DFT results

Calculations on orthorhombic GeTaO4 in Pmmn, orthorhombic with r2SCAN yield a magnetization M of 0.0 Bohr magnetons per atom.

Calculations on monoclinic Si3As2Se3 in P21, monoclinic with r2SCAN+rVV10 yield a magnetization M of 0.0 Bohr magnetons per atom.

Calculations on trigonal ScB3S6 in P31c, trigonal with r2SCAN+rVV10 yield a magnetization M of 0.0 Bohr magnetons per atom.

With r2SCAN, we obtain for trigonal W3SiN6 in P-3m1, trigonal a magnetization M of 0.0 Bohr magnetons per atom.

With r2SCAN+U+rVV10, we obtain for monoclinic SnNi2O5 in C2/c, monoclinic (remark: the magnetic order is undecided) a magnetization M of 0.2 Bohr magnetons per atom.

Calculations on trigonal ScCuO in P3, trigonal with r2SCAN yield a magnetization M of 0.0 Bohr magnetons per atom.

With r2SCAN, we obtain for orthorhombic TiPt2Ge in Pmm2, orthorhombic (remark: the magnetic order is undecided) a magnetization M of 0.0 Bohr magnetons per atom.

With r2SCAN, we obtain for triclinic TaSn2Tl2O5 in P1, triclinic a magnetization M of 0.0 Bohr magnetons per atom.

Calculations on orthorhombic vanadyl molybdate in Pmn21, orthorhombic with r2SCAN+rVV10 yield a magnetization M of 0.0 Bohr magnetons per atom.

Calculations on tetragonal ZnNi2As2 in I4/mmm, tetragonal with r2SCAN+rVV10 yield a magnetization M of 0.0 Bohr magnetons per atom.

With r2SCAN, we obtain for monoclinic Be2VMg in P21/m, monoclinic a magnetization M of 0.0 Bohr magnetons per atom.

Calculations on hexagonal Be5CaP4 in P63mc, hexagonal with r2SCAN yield a magnetization M of 0.0 Bohr magnetons per atom.

Calculations on monoclinic FeVO4H2 in Pm, monoclinic with r2SCAN+U yield a magnetization M of 0.4 Bohr magnetons per atom.

With r2SCAN+U, we obtain for Ti2Ge2O5 in Pmma a magnetization M of 0.0 Bohr magnetons per atom.

With HSE06+D3, we obtain for orthorhombic sulfur in Pnnm, orthorhombic a magnetization M of 0.0 Bohr magnetons per atom.

With PBEsol, we obtain for Sc2TiCoC3 in P4/mmm (remark: the magnetic order is undecided) a magnetization M of 0.2 Bohr magnetons per atom.

Calculations on tetragonal Al2AuRhMn in I4mm, tetragonal with r2SCAN yield a magnetization M of 0.0 Bohr magnetons per atom.

With rev-vdW-DF2, we obtain for orthorhombic beryllium bromide in Pca21, orthorhombic a magnetization M of 0.0 Bohr magnetons per atom.

With r2SCAN, we obtain for orthorhombic Ni2HfN in Cmcm, orthorhombic (remark: the magnetic order is undecided) a magnetization M of 0.2 Bohr magnetons per atom.

Calculations on Cu2ZnAs2 in R-3m with r2SCAN+rVV10 yield a magnetization M of 0.0 Bohr magnetons per atom.

With PBEsol, we obtain for orthorhombic Cr3CAs in Cmcm, orthorhombic a magnetization M of 0.0 Bohr magnetons per atom.

With r2SCAN, we obtain for cubic InPd in Pm-3m, cubic a magnetization M of 0.0 Bohr magnetons per atom.

With r2SCAN, we obtain for rhombohedral aluminum nitride in R-3m, rhombohedral a magnetization M of 0.0 Bohr magnetons per atom.

With r2SCAN+rVV10, we obtain for Ag2MnSe3S in Pc a magnetization M of 0.0 Bohr magnetons per atom.

Calculations on tetragonal aluminum thiophosphate in P-42c, tetragonal with rev-vdW-DF2 yield a magnetization M of 0.0 Bohr magnetons per atom.

Calculations on tetragonal NiBa3Te4 in P4/nmm, tetragonal with r2SCAN yield a magnetization M of 0.0 Bohr magnetons per atom.

With r2SCAN, we obtain for tetragonal TlMn2As2 in I4/mmm, tetragonal a magnetization M of 0.0 Bohr magnetons per atom.

Calculations on tetragonal Pd2NiFeAs2 in P-4m2, tetragonal with r2SCAN yield a magnetization M of 0.0 Bohr magnetons per atom.

With r2SCAN+rVV10, we obtain for monoclinic Ta2S5 in Pm, monoclinic a magnetization M of 0.0 Bohr magnetons per atom.

Calculations on orthorhombic In2ZnAs2Te in Imm2, orthorhombic with r2SCAN yield a magnetization M of 0.0 Bohr magnetons per atom.

With r2SCAN, we obtain for monoclinic TiCs4F10 in C2, monoclinic a magnetization M of 0.0 Bohr magnetons per atom.

Calculations on CoCr3Te6 in P-31c with r2SCAN yield a magnetization M of 0.9 Bohr magnetons per atom.